Task: estimate the r2SCAN meta-GGA result for Ru₃Rh (Pm3̄m, no. 221).
Answer: mass per unit volume 12.42 g/cm³, atomization energy per atom 6.00 eV/atom and electronic DOS g(EF) 0.844 per eV per atom

Q: What does r2SCAN meta-GGA give for Sc₃MoN₅ (R3̄m, no. 166)?
A: The net magnetization is 0.0 Bohr magnetons per atom.

Task: estimate the r²SCAN+U result for NaCoTaO₄ (P2₁/c, no. 14).
Answer: highest magnetic moment on any atom 2.59 Bohr magnetons and magnetization 0.00 T

In experiments on GeSe (Pnma), the density is 5.6 g/cm³.
Q: What does optB86b-vdW give for germanium(II) selenide (GeSe) (Pmn2₁, no. 31)?
A: The mass per unit volume is 5.55 g/cm³ and the decomposition energy ΔEd (compound minus competing phases) is -89 meV atom⁻¹.

Task: estimate the r2SCAN meta-GGA result for InCrF₆ (R3̄, no. 148) (remark: the magnetic order is undecided).
Answer: net magnetization 0.4 Bohr magnetons per atom

Task: estimate the r²SCAN+D4 result for ordered Ta₀.₅Nb₀.₅WS₄ (Pmm2, no. 25).
Answer: mass per unit volume 6.54 g/cm³, decomposition energy ΔEd (compound minus competing phases) 18 meV atom⁻¹ and electronic DOS g(EF) 0.36 per eV per atom

Q: What does r2SCAN meta-GGA give for AlO(NO₃) (Pnma, no. 62)?
A: The formation energy is -1.4 eV/atom.

Task: estimate the r2SCAN meta-GGA result for Cu₃ZrO₄ (C2/c, no. 15).
Answer: formation energy -1.7 eV/atom

Q: What does r2SCAN meta-GGA give for CrNiSi₂ (Pnnm, no. 58)?
A: The formation energy is -0.3 eV/atom.

Task: estimate the r²SCAN+U result for YCuCdAs₂ (P3m1, no. 156).
Answer: mass per unit volume 6.33 g/cm³

Q: What does r2SCAN meta-GGA give for PdGa2O3 (R-3m)?
A: The formation energy is -1.5 eV/atom.

As measured, RbF (Fm-3m) has a shear modulus of 13 GPa (rocksalt) and a Young's modulus of 33.35 GPa (NaCl structure, polycrystal, 298 K, Voigt-Reuss-Hill average of single-crystal constants, from single-crystal elastic constants).
Task: estimate the r²SCAN+rVV10 result for B1 rubidium fluoride.
Answer: rigidity modulus 15 GPa and Young's modulus 38 GPa

Task: estimate the r2SCAN meta-GGA result for Al₂IrO₆ (C2, no. 5).
Answer: net magnetization 0.0 Bohr magnetons per atom

Task: estimate the r²SCAN+rVV10 result for YBiSnO₆ (Pna2₁, no. 33).
Answer: net magnetization 0.0 Bohr magnetons per atom

Task: estimate the r2SCAN meta-GGA result for V4Pd3Cu (C222).
Answer: bulk modulus B0 181 GPa

Q: What does r²SCAN+U+rVV10 give for CoInF7 (C2221) (remark: the magnetic order is undecided)?
A: The highest magnetic moment on any atom is 0.77 Bohr magnetons, the magnetization is 0.11 T and the min(E_non-FM) − EFM is 0.0 meV per magnetic atom.

Q: What does r2SCAN meta-GGA give for Hf₃PtC₂ (P3̄m1, no. 164)?
A: The mass per unit volume is 14.25 g/cm³, the atomization energy per atom is 7.67 eV/atom and the electronic DOS g(EF) is 0.383 per eV per atom.

Q: What does r²SCAN+rVV10 give for AuScGeO5 (P212121)?
A: The net magnetization is 0.0 Bohr magnetons per atom.

Task: estimate the r2SCAN meta-GGA result for NbSiO₄ (Pnma, no. 62).
Answer: net magnetization 0.0 Bohr magnetons per atom

Task: estimate the r2SCAN meta-GGA result for InAlSn (Pm, no. 6).
Answer: net magnetization 0.0 Bohr magnetons per atom

Task: estimate the HSE06 hybrid DFT result for BiScIrO6 (R3).
Answer: theoretical smallest direct gap 1.44 eV, mass per unit volume 7.36 g/cm³ and decomposition energy ΔEd (compound minus competing phases) 169 meV atom⁻¹

Q: What does r2SCAN meta-GGA give for ZnAl₂Si₂ (P4₂/nmc, no. 137)?
A: The mean atomic volume is 20 Å³/atom.

Task: estimate the r²SCAN+rVV10 result for Sc₂MgGeP₄ (Pm, no. 6).
Answer: mean atomic volume 20 Å³/atom

Task: estimate the r²SCAN+rVV10 result for ordered Ge₀.₄Si₀.₆Se (P1̄, no. 2).
Answer: mean atomic volume 25 Å³/atom

Q: What does r2SCAN meta-GGA give for KYS₂ (I4₁/amd, no. 141)?
A: The rigidity modulus is 30 GPa and the Young's modulus is 75 GPa.

Q: What does r2SCAN meta-GGA give for a (100)-oriented ThCo₃ surface (Cmcm, no. 63)?
A: The E_surf is 1.5 J/m².

Task: estimate the r2SCAN meta-GGA result for Zr(HPO₄)F₂ (P2, no. 3).
Answer: mean atomic volume 12 Å³/atom

Q: What does a fit to the RPA's screening (on r²SCAN's bands) give for magnesium selenide (MgSe) (Pm3̄n, no. 223)?
A: The screening wave vector is 1.06 Å⁻¹.

Task: estimate the r²SCAN+DMFT at 600 K with a fixed double counting, paramagnetic result for GaV₃Mo₁₆S₃₂ (P4̄3m, no. 215) (double counting: fixed, bands: r2scan, kelvin: 600).
Answer: DMFT spectral gap in the paramagnetic state 0.0 eV, largest long-lived local moment along one axis in paramagnetic DMFT 2.08 Bohr magnetons and largest instantaneous local magnetic moment along one axis from DMFT 2.40 Bohr magnetons

Q: What does r2SCAN meta-GGA give for the (101̄7) surface plane of dicobalt trioxide (Co₂O₃) (R3̄c, no. 167) (no spin)?
A: The E_surf is 2.5 J/m².

Task: estimate the r2SCAN meta-GGA result for GaTi₃N₄ (P3m1, no. 156) (no spin).
Answer: mass per unit volume 5.60 g/cm³, atomization energy per atom 6.01 eV/atom and electronic DOS g(EF) 0.306 per eV per atom

Task: estimate the r2SCAN meta-GGA result for MgPtIn (P63/mmc).
Answer: net magnetization 0.0 Bohr magnetons per atom